First-principles data

| Compound | Symmetry | System | Theory | Remark | Result |
|---|---|---|---|---|---|
| extra Co atom in methyl-doped organosilicate glass (SiCOH) at one CH3 to three Si | - | net charge -1, Fermi energy at midgap, cell average over ground-state sites | PBEsol on r2SCAN geometries | not checked against measurements; the glass is a bond-switching model | formation energy in the Co-rich limit (bulk Co reference) 5.82 eV; solution energy relative to a free Co atom 0.00 eV |
| MoO(CH₃O)₃Cl + CH₃OH → MoO(CH₃O)₄ + HCl protolysis transition state in the gas phase | - | reaction path with spin multiplicity 1 | ωB97X-D3(BJ) | - | r_Mo–Cl (breaking bond) 3.32 angstrom; Mayer bond order of the breaking Mo–Cl bond 0.20; r_H–O (breaking bond) 1.40 angstrom; Mayer bond order of the breaking H–O bond 0.21; bond-forming Mo···O distance 2.00 angstrom; Mayer bond order (MBO) of the Mo–O bond being formed 0.66 |
| amorphous multicomponent oxide with In, Ga and Zn cations in a mole ratio of 3:1:2 | - | O atom (bonded to 2 In, 1 Ga and 1 Zn; 2.83 Å from the defect) at an O vacancy holding two H (charge 0; as two H on metals; the missing O was bonded to 4 In; nearest metals In at 2.1 Å, In at 2.2 Å, In at 2.5 Å, In at 2.5 Å and Ga at 3.6 Å) | LAK on r2SCAN geometries | such values missed their lab check; a learned potential made the glass | ¹⁷O quadrupole coupling C_Q (eQV_zz/h) -2.20 MHz |
| amorphous form of InGaZnO₄ | - | O atom (bonded to 2 In and 1 Ga; 3.06 Å from the defect) at an O vacancy with one H 3.5 Å away (charge -1; as H on metal; the missing O was bonded to 3 In and 1 Ga; the metals nearest to the vacant site are In at 1.6 Å, In at 1.8 Å, In at 2.2 Å, Zn at 3.5 Å and Ga at 3.6 Å) | LAK on r2SCAN geometries | such values missed their lab check; a learned potential made the glass; metals trap two of the electrons, and in HSE06 such forms are almost never as stable as charge +1 | ¹⁷O quadrupole coupling C_Q (eQV_zz/h) 4.19 MHz |
| amorphous multicomponent oxide with In, Ga and Zn cations in a mole ratio of 2:3:1 | - | O atom (bonded to 1 In, 1 Ga and 1 Zn at 1.81 to 2.06 Å), melt-quench model no. 7, without defects | HSE06 on r2SCAN geometries | such values missed their lab check; a learned potential made the glass | ¹⁷O quadrupole coupling C_Q (eQV_zz/h) 5.38 MHz |
| amorphous In-Ga-Zn oxide (In:Ga:Zn = 5:1:6) | - | O atom (bonded to 2 In and 2 Zn; 2.94 Å from the defect) at interstitial H (charge -1; as H on metal; nearest metals Zn at 1.6 Å, In at 2.6 Å, Zn at 2.7 Å, Ga at 3.1 Å and Zn at 3.1 Å) | r²SCAN | such values missed their lab check; a learned potential made the glass; usually not the lowest form at this charge; includes a lasting rearrangement of the glass | ¹⁷O quadrupole coupling C_Q (eQV_zz/h) 2.81 MHz; η (EFG) 0.47 |
| antipolar orthorhombic (Pbca) ZrO2 with La on 6.25% of the cation sites and Ta on 6.25% of the cation sites | - | clamped to the polar phase's (001) plane at 0% biaxial strain, in its own lowest orientation, one quasi-random Zr28La2Ta2O64 cell | HSE06 on r2SCAN+rVV10 geometries | not checked against measurements | energy of the highest filled state with respect to the polar Pca2_1 film's, with the anions as the alignment reference -0.06 eV; ΔE_CBM vs polar Pca21 film (anion alignment) -0.15 eV |
| AlCl3 adsorbed on Al/Sc-terminated Al3Sc(111) precovered with 2.5 acac per nm² | - | 2.03 nm² cell, acac: acetylacetonate | rev-vdW-DF2 | the layer rearranges into a higher form than its reference, and a lower one may exist | shortest bond from adsorbate Al to surface Al 2.66 angstrom; nearest-neighbour Al_ads–Sc_surf distance 3.11 angstrom; nearest-neighbour Cl_ads–Sc_surf distance 2.64 angstrom; maximum Al-Cl bond length within the adsorbate 2.25 angstrom |
| gaseous WCl5(OtBu)⁻ | - | doublet, anion of: (tert-butoxo)pentachlorotungsten | ωB97X-D3(BJ) | - | highest chlorine atomic spin population (Hirshfeld) 0.06; Hirshfeld α − β electron population of the tBuO ligand -0.02 |
| Ta₂AlC | P6₃/mmc | F in an interstitial position, p(F₂) = 1 bar, compound formation neglected | PBEsol on rescaled r2SCAN geometries | not checked against measurements; beyond the dilute limit, so only a formal value | log10 of the fluorine solubility (atoms per host atom) at 100 °C 24.6; log10 of the fluorine solubility (atoms per host atom) at 400 °C 11.7; log10 of the fluorine solubility (atoms per host atom) at 800 °C 5.8 |
| 2H-aluminum nitride | - | Ca-Ga pair (Ca_Al–Ga_Al), charge +1, spin 1, about C1 symmetry, nucleus: Ga with 4 N at 1.92 to 1.95 Å, part of the defect, 1.95 Å from the atom with the most spin | HSE | - | CQ(⁶⁹Ga) 21.8 MHz; quadrupole asymmetry parameter 0.26; Voronoi spin population of the atom -0.007 electrons; PAW-sphere s spin population of the atom -0.005 electrons; PAW-sphere p spin population of the atom -0.010 electrons; atomic d spin population ρd (PAW sphere) 0.009 electrons |
| reaction Ni(tmeda)Cl2* + H* → Ni(tmeda)Cl* + HCl* on Al-terminated Ni2Al3(10-11) | - | tmeda: tetramethylethylenediamine | r2SCAN+rVV10//rev-vdW-DF2 | the same calculation in rev-vdW-DF2 missed its lab check; the path may rise further; only an estimate, as no saddle converged | barrier height from the separately adsorbed reactants 3.18 eV |
| SiH₂INH₂ + NH₃ → SiH₂(NH₂)₂ + HI (gas-phase protonolysis) | - | - | transition-state theory with Eckart tunneling on CCSD(T)//ωB97X-D3(BJ) | the same calculation in ωB97M-V missed its lab check on rates; a lower saddle may exist; its basis overbinds saddles with such heavy atoms, so the barrier is probably too low | log10 of the high-pressure-limit rate constant (cm³ molecule⁻¹ s⁻¹) at 100 °C -19.9; log10 of the high-pressure-limit rate constant (cm³ molecule⁻¹ s⁻¹) at 200 °C -18.6; log10 of the high-pressure-limit rate constant (cm³ molecule⁻¹ s⁻¹) at 300 °C -17.7; log10 of the high-pressure-limit rate constant (cm³ molecule⁻¹ s⁻¹) at 400 °C -17.1 |
| 3C-gallium(III) phosphide | - | Mg-vacancy pair (Mg_Ga–V_P), charge 0, atom: Ga with 3 P at 2.38 to 2.41 Å, 2.1 Å from the defect | HSE06 ΔSCF on r2SCAN geometries | such values missed their lab check, which had only other elements; one k-point can split like atoms by about 0.3 eV | Ga 2p binding energy shift with respect to the pristine bulk -0.03 eV |
| 4H-silicon carbide | P6₃mc | Mg-N pair (Mg_Si–N_C), 4H polytype, charge +1, spin 1, on the hexagonal site of C and the quasi-cubic site of Si, about Cs symmetry, nucleus: N with 3 Si at 1.83 Å and 1 Mg at 2.04 Å, part of the defect, 3.48 Å from the atom with the most spin | r2SCAN on HSE06 geometries | in a test radical the isotropic part was over 25% off the all-electron value | ¹⁴N Fermi contact hyperfine constant -0.09 MHz; axial part b of the ¹⁴N hyperfine interaction (A∥ = a_iso + 2b) -0.14 MHz |
| reaction Rh(MeCp)(chd)* → Rh(cyclo[C(CH2)CHCHCHCH])(chd)* + H* on Rh(111) precovered with 5.7 NH per nm² | - | 1.57 nm² cell, chd: 1,3-cyclohexadiene | harmonic transition-state theory on r2SCAN+rVV10//rev-vdW-DF2 | the same calculation in rev-vdW-DF2 missed its lab check on clean surfaces' barriers; the barrier may be far too high, as the path may not begin at the reactant's lowest pose; any barrier to entering the layer is left out; the slab's lower magnetic state isn't used; may be too fast, as any rise to the separated fragments isn't counted | log₁₀ of the reaction probability per gas-surface collision at 300 °C, without blocking by the layer -2.1 |
| Al(CH₃)₂Cl* → Al(CH₃)Cl* + CH₃* step on Al-terminated Al₃Ta(110) already holding 8.6 CH₃O* per nm² | - | in-plane cell area 1.4 nm² | harmonic transition-state theory on rev-vdW-DF2 | this method missed its lab check on clean surfaces' barriers; an adsorbed state may be short-lived; the layer has a lower arrangement that the search missed; the surface itself rearranges; the layer rearranges into a higher form than its reference, and a lower one may exist; may be too fast, as any rise to the separated fragments isn't counted | 200 °C forward rate constant, log10(k/s⁻¹) -8.0; 300 °C forward rate constant, log10(k/s⁻¹) -4.8; 400 °C forward rate constant, log10(k/s⁻¹) -2.6 |
| amorphous ternary oxide containing indium and gallium in a mole ratio of 1 to 2 | - | O atom (bonded to 1 In and 2 Ga at 1.81 to 2.06 Å), melt-quench model no. 7, without defects | HSE06 on r2SCAN geometries | such values missed their lab check; a learned potential made the glass | ¹⁷O quadrupole coupling C_Q (eQV_zz/h) 5.58 MHz |
| a-SiO₂ with a free-OH surface coverage of 1.4 groups/nm² | - | etch step (*O)3SiF + H2O(g) → (*O)2SiF(OH) + *OH (H2O breaking the Si-O back bond), at the silicon atom that originally has one 1.58 Å Si-F bond and 1.63, 1.63 and 1.65 Å Si-O bonds, losing the 1.65 Å bond, 1.45 nm² per cell | transition-state theory on RPBE//r2SCAN+rVV10 | r2SCAN+rVV10 missed its lab check on barriers; a higher saddle may lie on the way; one patch of a glass that a learned potential made; one site of one small amorphous model; the barrier may be largely the molecule's release from another site; the surface is metastable, as it has a lower form | log10 of the reaction rate per free site in s⁻¹ from the gas phase at 1 Torr and 250 °C -11.0; log10 of the reaction rate per free site in s⁻¹ from the gas phase at 1 Torr and 600 °C -5.9; log10 of the forward rate constant (s⁻¹) at 25 °C, starting from the adsorbed reactant -12.8; log10 of the forward rate constant (s⁻¹) at 250 °C, starting from the adsorbed reactant -1.9 |
| amorphous multicomponent oxide with In, Ga and Zn cations in a mole ratio of 3:2:1 | - | Ga atom (with a share of the trapped electrons; neighbours O at 1.88, 1.92, 1.93 and 2.19 Å; nearest metal In at 2.85 Å; 1.76 Å from the defect) at an O vacancy holding one H (charge -1; as H on metal; the missing O was bonded to 1 In, 1 Ga and 1 Zn; nearest metals In at 1.7 Å, Ga at 1.8 Å, Ga at 2.7 Å, Ga at 3.1 Å and In at 3.7 Å) | HSE06 on r2SCAN geometries | such values missed their lab check; a learned potential made the glass; metals trap two of the electrons, and in HSE06 such forms are almost never as stable as charge +1; includes a lasting rearrangement of the glass | ⁷¹Ga quadrupolar coupling constant C_Q 6.2 MHz; η (EFG) 0.60 |
| (100)-oriented Si₀.₅Ge₀.₅ with a 2×1 surface whose dimer atoms each carry one H | - | etch step (*Si)Ge(OH)3 + H2O(g) + H2O(g) → *SiH + Ge(OH)4(g) + H2O(g) (H2O breaking the last Ge-Si back bond, with a second H2O as the proton's relay; once the site has reacted with 2 H2O), at the germanium atom originally bound to oxygen at 1.78, 1.79 and 1.80 Å and to silicon at 2.40 Å, with the 2.40 Å bond being cleaved, 1.22 nm² slab model | r2SCAN+rVV10 | this method missed its lab check on barriers; may include the relief of strain in an etched pit; one random arrangement of the alloy; the relay never takes the proton | activation energy of the reverse reaction starting from the adsorbed products 1.95 eV |
| amorphous ZnSnO3 | - | reaction Zn-O + NH3 → Zn-NH2 + H-O of one molecule with one Zn-O bond, at one 1.92 Å bond picked for a low transition state, with the attacked Zn bonded to 4 O, and the leaving O to 2 Zn and 1 Sn at angles of 123° and 125° to the bond, in the product | r2SCAN+rVV10 | a learned potential made the glass; other bonds change too; the attacked bond doesn't fully break | net Bader charge of the zinc atom under attack 1.29 e; AIM charge on the departing oxygen atom -1.28 e; QTAIM charge of the molecule's N atom -1.44 e; Bader charge on the transferred H atom 0.59 e |
| amorphous In-Ga-Zn oxide (In:Ga:Zn = 3:1:1) | - | O atom (bonded to 2 In and 2 Zn; 3.28 Å from the defect) at interstitial H (charge -1; as a hydroxyl; nearest metals Ga at 2.5 Å, In at 2.6 Å, In at 2.7 Å, Zn at 2.8 Å and In at 2.8 Å) | r²SCAN | not checked against measurements; a learned potential made the glass; it may ionize in a larger cell; metals trap two of the electrons, and in HSE06 such forms are almost never as stable as charge +1; without the cell's charged background, about 0.2 eV higher per unit of positive charge; with the core hole its sign may differ | O 1s binding energy shift without final-state effects, relative to the O average in the defect-free film 0.06 eV; change in the atom's initial-state O 1s binding energy on introducing the defect 0.20 eV |
| Si (silicon) | Fd-3m | Si-site Pb at a perfect (undissociated) screw dislocation, Burgers vector 1/2⟨110⟩, line along ⟨110⟩, core structure: glide set, reconstructed with a double period, one defect per 15.4 Å of line | r²SCAN | - | nearest-neighbor distance of Pb at the dislocation core, charge state 0 2.59 angstrom; Löwdin atomic charge of Pb at the dislocation core (defect charge state 0) 0.08 e; distance of the lowest-energy site from the dislocation core centre, charge state 0 2.8 angstrom; excess Voronoi volume, in the undecorated dislocation core, of the lowest-energy site for defect charge 0 4.8 % |